With DFT (PBEsol), we obtain for rhombohedral YInN<sub>2</sub> (R-3m) a mean electron effective mass of 0.18 m_e.
With r²SCAN+D3(BJ), we obtain for La2GeI2 (R-3m) a mean electron effective mass of 0.46 m_e.
Calculations on rhombohedral PbZnS<sub>2</sub> (R-3m) with LAK yield a mean electron effective mass of 0.24 m_e.
Calculations on orthorhombic P<sub>2</sub>Se<sub>5</sub> (Fdd2) ((100) in-plane biaxial strain of +2.4%) with DFT (PBEsol) yield a mean electron effective mass of 0.55 m_e.
Calculations on rhombohedral Cs<sub>4</sub>TlNbBr<sub>12</sub> (R-3m) with DFT (PBE) (remark: doubtful) yield a mean electron effective mass of 2.43 m_e.
With DFT (PBE), we obtain for W4S5Se3 (P3m1) (-1% biaxial strain in the (0001) plane) a mean electron effective mass of 0.51 m_e.
Calculations on ZrTi3O8 (Cmmm) (-2.4% biaxial strain in the (010) plane) with GFN1-xTB (tight binding) (remark: doubtful) yield a mean electron effective mass of 1.49 m_e.
With DFT (PBEsol), we obtain for orthorhombic HfSnSiGeO<sub>8</sub> (Imm2) a mean electron effective mass of 0.31 m_e.
Calculations on tetragonal Sr<sub>2</sub>PbTi<sub>3</sub>O<sub>9</sub> (P4/mmm) (at 16 GPa) with DFT (r2SCAN) yield a mean electron effective mass of 0.61 m_e.
With PBE+D3(BJ), we obtain for monoclinic ordered Ge<sub>0.5</sub>Si<sub>0.5</sub>O<sub>2</sub> (P2<sub>1</sub>) ([100] axis strained uniaxially by +3%) a mean electron effective mass of 0.61 m_e.
With DFT (PBEsol), we obtain for orthorhombic ordered Ba<sub>0.5</sub>Sr<sub>0.5</sub>ZrO<sub>3</sub> (Imm2) a mean electron effective mass of 0.65 m_e.
With DFT (PBE), we obtain for Ga2PCl (Pmn21) (remark: doubtful: the gap is so narrow that the bands may be inverted) a mean electron effective mass of 0.31 m_e.
Calculations on monoclinic ordered Hf<sub>0.5</sub>Zr<sub>0.25</sub>Ti<sub>0.25</sub>O<sub>2</sub> (Cm) ((010) in-plane biaxial strain of -2%) with DFT (PBE) yield a mean electron effective mass of 0.95 m_e.
With DFT (PBE), we obtain for tetragonal GeO<sub>2</sub> a mean electron effective mass of 0.21 m_e.
With PBE+D3(BJ), we obtain for cadmium dolomite (Mg<sub>0.5</sub>Cd<sub>0.5</sub>CO<sub>3</sub>) (shear strain of +5.4% between the [1-100] and [0001] directions) a mean electron effective mass of 0.90 m_e.
With DFT (r2SCAN), we obtain for TiSi2O6 (C2) (remark: doubtful) a mean electron effective mass of 6.53 m_e.